Simulation summary

r2SCAN meta-GGA gives orthorhombic CrLi5Br8 (Cmmm, #65) a formation energy of -1.55 eV per atom.
DFT (PBE) gives tetragonal Co4LaB4 (P42/n, #86) a formation energy of -0.45 eV per atom.
vdW-DF3-opt2 predicts that monoclinic PtRaO3 (C2/m, #12) has a formation energy of -1.65 eV per atom.
r2SCAN meta-GGA predicts that NaF(BF4) (P-1) has a formation energy of -2.71 eV per atom.
r²SCAN+U gives orthorhombic FeOCl (iron(III) oxychloride) (Pmm2, #25) a formation energy of -1.17 eV per atom. When FeOCl (rhombic, Pmmn) is measured, the formation enthalpy is -408.4 kJ/mol (298 K).
r²SCAN+U+rVV10 gives orthorhombic WNCl2 (Cmcm, #63) a formation energy of -0.55 eV per atom.
HSE06 hybrid DFT gives monoclinic BaTlO2Br (C2/m, #12) a formation energy of -1.60 eV per atom.
r²SCAN+rVV10 predicts that rhombohedral ScTlO2 (R-3m, #166) (without spin polarization) has a formation energy of -2.61 eV per atom.
r2SCAN meta-GGA gives Cs3SbS3 (R3c) a formation energy of -1.16 eV per atom.
r2SCAN meta-GGA predicts that Li2NiFeO4 (P-1) has a formation energy of -1.71 eV per atom.
PBE0 predicts that monoclinic KLuC2O6 (C2/c, #15) has a formation energy of -2.22 eV per atom.
r2SCAN meta-GGA predicts that hexagonal Ga6Ca2Sr (P6/mmm, #191) has a formation energy of -0.58 eV per atom.